First-principles data

| Crystal | Symmetry | System | Functional | Remark | Result |
|---|---|---|---|---|---|
| the reaction AlHI2* → AlHI* + I* on Al/Ni-terminated NiAl(110) | - | - | harmonic transition-state theory on rev-vdW-DF2 | this method missed its lab check on barriers | log10 of the forward rate coefficient in s⁻¹ at 200 °C 11.3; log10 of the forward rate coefficient in s⁻¹ at 300 °C 11.5; log10 of the forward rate coefficient in s⁻¹ at 400 °C 11.6; 300 °C reverse rate constant per site at unit coverages, log10(k/s⁻¹) 10.8; log10 of the reaction probability per incident gas molecule at 300 °C 0.0 |
| amorphous indium-zinc oxide (1:1 In:Zn) | - | O atom (bonded to 3 In and 1 Zn; 3.84 Å from the defect) at an O vacancy holding one H (charge +1; as H on metal; the missing O was bonded to 4 In; nearest metals In at 2.1 Å, In at 2.2 Å, In at 2.8 Å, Zn at 3.2 Å and In at 3.2 Å) | HSE06 on r²SCAN geometries | such values missed their lab check; a learned potential made the glass; includes a lasting rearrangement of the glass | ¹⁷O C_Q -3.38 MHz |
| gaseous MoCl4(OiPr) | - | name: tetrachloro(isopropoxo)molybdenum | ωB97X-D3(BJ) | - | highest Cl Hirshfeld spin population 0.07; Hirshfeld spin on the isopropoxo ligand -0.02 |
| surface step cyclo[CH2CH2CH2CH2CH2CH2CHCH]* → cyclo[CH2CH2CH2CHCH2CH2CHCH]* + H* on the Al-terminated θ-CuAl2(001) surface | - | - | RPBE//rev-vdW-DF2 | not checked against measurements | reaction energy with each species adsorbed separately 0.84 eV |
| amorphous Si3N4 with 4.3 F and 4.3 NH per nm² | - | (dimethylamino)trimethylsilane adsorbed, 1.16 nm² cell, gas at 10 Pa | transition-state theory on r²SCAN+rVV10 | not checked against measurements; one patch of a glass that a learned potential made; the slab has a lower form | base-10 logarithm of the equilibrium fractional coverage of the intact adsorbate at 250 °C, without reactions -7.5 |
| amorphous In-Zn oxide (In:Zn = 1:2) | - | Zn atom (bonded to 4 O at 1.95 to 1.99 Å), defect-free, quenched sample 1 | HSE06 on r²SCAN geometries | such values missed their lab check; a learned potential made the glass | ⁶⁷Zn NMR quadrupolar coupling parameter C_Q 6.8 MHz |
| P21/c ZrO2 with 3.12% of the cations replaced by Mg and 6.25% by Ta | - | no applied stress, one SQS realization with cell contents Zr29Ta2MgO64 | LDA | not checked against measurements | mean electronic dielectric constant 5.31 |
| gas-phase dissociation SnCl3(OtBu) → SnCl2(OtBu) + Cl | - | - | B2GP-PLYP-D3(BJ)//ωB97X-D3(BJ) | not checked against measurements | bond dissociation energy at 0 K 3.55 eV |
| one extra Al atom in amorphous SiC:H containing 42% H | - | 0 charge state, average over supercells | r2SCAN | not checked against measurements; the glass is a bond-switching model | barrier for 10 Å migration out of its deepest site 2.95 eV |
| the reaction CH2CC* → CHCC* + H* on Sc/Si-terminated ScSi(010) (axes c < a < b) | - | - | harmonic transition-state theory on optB88-vdW//rev-vdW-DF2 | the same calculation in rev-vdW-DF2 missed its lab check on barriers; the program warned about an electronic state | 300 °C reverse rate constant per site at unit coverages, log10(k/s⁻¹) 3.6 |
| clean Cu(111) | - | reaction [C4H9S]* + Ru(tmm)(CO)3 → [C4H9S]Ru(tmm)(CO)2* + CO (Ru(tmm)(CO)3 = tricarbonyl(trimethylenemethane)ruthenium) at a full inhibitor layer of butanethiol (bound by BuSH → C4H9S* + ½ H2; 6.1 per nm²), 1.48 nm² surface unit cell, gas-phase pressure of 10 Pa | transition-state theory on rev-vdW-DF2//r²SCAN+rVV10 | not checked against measurements; from a constrained structure, not a true saddle; the final products' energy is unknown; with estimated vibrations | log10 of the site-normalized net reaction rate in s⁻¹ at 150 °C, with competing channels neglected -89.8; log10 of the site-normalized net reaction rate in s⁻¹ at 250 °C, with competing channels neglected -72.8; log10 of the site-normalized net reaction rate in s⁻¹ at 350 °C, with competing channels neglected -61.2 |
| gaseous GeH3F | - | - | PBE0-D3(BJ) | - | total dipole moment 2.23 D; HOMO eigenvalue -9.70 eV; computed E_gap (HOMO-LUMO) 9.14 eV; zero-point vibrational energy 66.5 kJ/mol; S°_298 252 J/(mol K); harmonic frequency of the mode with the highest IR intensity 2183 cm-1 |
| N at the [001] Σ13 (510) symmetric tilt grain boundary in bcc Mo | - | solute coverage of one atom per 0.76 nm² | PBEsol | the same calculation in r2SCAN missed its lab check | minimum segregation energy over all sites, relative to an interstitial site in bulk Mo (negative if bound) -1.93 eV |
| CH3NCH2(a) → CH2NCH2(a) + H(a) on the Si-terminated (112) face of the tetragonal polymorph of MoSi2 | - | - | r²SCAN+rVV10//rev-vdW-DF2 | not checked against measurements | reaction energy with each species adsorbed separately -0.51 eV |
| NiCp2 adsorbed on Si(100)-(2×1), with one Cl on each dimer atom | - | coverage 0.85 per nm², intact | r²SCAN+rVV10 | the gap nearly closes, so it's sensitive to the cell and method | surface preparation energy (distortion to the adsorption geometry) 0.01 eV; E(adsorbate in adsorbed geometry) − E(relaxed free adsorbate) 0.01 eV; interaction energy of the strained adsorbate and surface in the distortion/interaction analysis -0.57 eV; nonlocal dispersion contribution to the adsorption energy -0.37 eV |
| phosphorus-doped 3C-SiC (F-43m) with [P_Si] = 4.5×10²⁰ cm⁻³ (0.926% of that sublattice) | - | neutral dopants arranged periodically, fixed undoped r2SCAN cell, without spin-orbit interaction | r2SCAN | not checked against measurements | number of conduction electrons per impurity atom 1 |
| ScAl7N8 (scandium aluminum nitride) | Cm | carbon dopant on a scandium site (C_Sc), atomically ordered alloy | HSE06 | a further charge may be stable; this method missed its lab check | highest stable charge state 1 e; q_min (lowest stable charge state) -1 e |
| adsorbed CH3 on the hydroxylated (-111) surface of monoclinic HfO2, with 2.3 terminal and 2.3 bridging OH groups per nm² | - | adsorbed without dissociation, 0.76/nm² | r²SCAN+rVV10 | not checked against measurements | adsorption energy E_ads (negative = exothermic) -0.51 eV |
| zinc-blende aluminum arsenide | F-43m | chromium interstitial (Cr_i) | r²SCAN with HSE06 band edges | a lower state may be missing; a further charge may be stable | q_min (lowest stable charge state) 0.00 e |
| gas-phase dissociative ionization e⁻ + WCl5(NCMe) → WCl4(NCMe) + Cl⁺ + 2 e⁻ | - | NCMe: acetonitrile | ωB97M-V//ωB97X-D3(BJ) | not checked against measurements | 0 K thermochemical threshold energy 15.44 eV |
| atomic I adsorbed on Ni(111) | - | - | rev-vdW-DF2 | this method missed its lab check | E_ads (negative if bound) -3.19 eV; E_f (vs. HI(g), H2(g)) -2.06 eV |
| bare Ir(111) | - | surface Ir atom (bonded to 9 Ir, and to C of the adsorbate; 0.1 Å above the adsorbate-free surface's top heavy atom; one of 3 alike) beside intact adsorbed CF, coverage 0.98 per nm² | r²SCAN on r²SCAN+rVV10 geometries | - | Ir Bader charge (ground state) 0.05 e; Ir Bader charge (core-hole state, incl. hole charge) -0.11 e |
| gas-phase reaction MoO2Br2 + Si(OSiH3)3 → MoOBr2 + Si(O)(OSiH3)3 | - | second reactant: a molecular model of an E′ centre, which is a threefold Si with an unpaired electron; surface modeled: silica | ωB97X-D3(BJ) | - | Hirshfeld atomic charge of molybdenum in product 1 0.67 e; newly formed Si–O bond distance in product 2 1.67 angstrom; MBO of the newly formed Si–O bond in product 2 1.19; Hirshfeld charge q(Si) at the reaction site of product 2 0.61 e |
| gas-phase ligand exchange Si(CH3)3(N(CH3)2) + Si2H6 → SiH(CH3)3 + CH3N(CH3)SiH2SiH3 | - | - | transition-state theory with Eckart tunneling on ωB97M-V//ωB97X-D3(BJ) | not checked against measurements | log₁₀ of the rate coefficient in cm³ molecule⁻¹ s⁻¹ at 100 °C in the high-pressure limit -33.1; log₁₀ of the rate coefficient in cm³ molecule⁻¹ s⁻¹ at 200 °C in the high-pressure limit -29.5; log₁₀ of the rate coefficient in cm³ molecule⁻¹ s⁻¹ at 300 °C in the high-pressure limit -27.0; log₁₀ of the rate coefficient in cm³ molecule⁻¹ s⁻¹ at 400 °C in the high-pressure limit -25.3 |
| Si2N2O | Cmc21 | vacancy of N next to a vacancy of Si, charge +1, spin 1, about C1 symmetry, nucleus: N with 2 Si at 1.72 Å, with the most spin | HSE06 | - | smallest-magnitude principal value of the ¹⁴N hyperfine tensor -7.06 MHz; ¹⁴N principal hyperfine coupling constant (middle by magnitude) -7.52 MHz; principal ¹⁴N hyperfine coupling constant of largest magnitude 51.7 MHz; core-polarization contribution to the ¹⁴N isotropic hyperfine coupling constant -19.4 MHz |
| gas-phase dissociative ionization e⁻ + GeH2(NMe3) → GeH(NMe3)⁺ + H + 2 e⁻ | - | - | PBE0-D3(BJ)//ωB97X-D3(BJ) | not checked against measurements | 0 K thermochemical threshold energy 8.91 eV |
| precursor complex for the gas-phase TaBr5 + SiF2 → Ta(SiBrF2)Br4 insertion | - | 2S+1 = 1 | ωB97X-D3(BJ) | - | S − S(separated reactants) at 298 K and 1 bar -156.7 J/(mol K); d(Ta–F) of the additional bond between the reactants 2.18 angstrom; MBO(Ta–F) for the additional bond between reactants 1 and 2 0.34; Hirshfeld group charge Q of the atoms originating from the first reactant 0.05 e |
| w-aluminum nitride | - | germanium dopant on an aluminum site (Ge_Al), charge 0, spin 1/2, about Cs symmetry, nucleus: Al with 4 N at 1.86 to 1.90 Å, 3.17 Å from the atom with the most spin, mean of 2 alike | r²SCAN on HSE06 geometries | this charge is never the stable one | ²⁷Al quadrupolar coupling constant 2.01 MHz; net unpaired spin inside the atomic Voronoi polyhedron 0.009 electrons |
| alpha-aluminum oxide | - | phosphorus dopant on an oxygen site (P_O), overall spin moment 0 μB when the defect charge is +3, 1 μB when it is +2, metastable arrangement when it is +2 | DD-r²SCAN | it has rearranged away from the named sites; one charge is never the lowest (negative U); one vibration describes it poorly; such barriers missed their lab check, and real ones can be far lower | Marcus electron-capture barrier, q = +3 0.96 eV; E_b (Marcus), hole capture, q = +2 2.10 eV |
| a-In–Ga–Zn–O with cation ratio In:Ga:Zn = 2:2:1 | - | Ga atom (bonded to 4 O at 1.80 to 1.89 Å) (the higher in coupling of 2 such), pristine structure from quench run 2 | r²SCAN with semicore states | such values missed their lab check; a learned potential made the glass | ⁷¹Ga C_Q -20.7 MHz |
| disordered RuO2 layer on Ru(0001), with 3.8 OH per nm² (a model of ruthenium's native oxide) versus amorphous SiO2 with 4.1 OH per nm² | - | initial uptake of tricarbonyl(trimethylenemethane)ruthenium after the inhibitor aniline (100 Pa; a layer with a one-molecule gap in each cell wherever it stays), gas-phase precursor at a pressure of 10 Pa | transition-state theory on r²SCAN+rVV10 (no better than guessing on published processes) | this method missed its lab check on sticking probabilities; first steps on ideal surfaces, not a film's selectivity; one patch of a glass that a learned potential made; the limits are for a further step that takes 1 s or no time; the reference surface relaxed to a lower form; the slab has a lower form; this approach missed its lab check on selectivity; uptake on oxidised Ru is rough | lower limit of log10(uptake rate on oxidized Ru / uptake rate on SiO2) at 250 °C -3.7; lower limit of log10(uptake rate on oxidized Ru / uptake rate on SiO2) at 350 °C -3.0; upper limit of log10 of the uptake rate on oxidized Ru over that on SiO2 at 250 °C -2.2; upper limit of log10 of the uptake rate on oxidized Ru over that on SiO2 at 350 °C 0.3 |
| clean W(110) | - | reaction MoOCl4 → MoOCl3* + Cl* at a full inhibitor layer of bis(dimethylamino)dimethylsilane (bound by SiMe2(NMe2)2 → SiC4H12N* + C2H6N*; 1.3 per nm²), less one molecule per cell,, 1.48 nm² surface unit cell, gas-phase pressure of 10 Pa | transition-state theory on rev-vdW-DF2//r²SCAN+rVV10 | not checked against measurements; an upper limit; its electronic state is in doubt; with estimated vibrations | log10 of the site-normalized net reaction rate in s⁻¹ at 250 °C, with competing channels neglected 4.2; log10 of the site-normalized net reaction rate in s⁻¹ at 400 °C, with competing channels neglected 4.1; log10 of the site-normalized net reaction rate in s⁻¹ at 550 °C, with competing channels neglected 4.1 |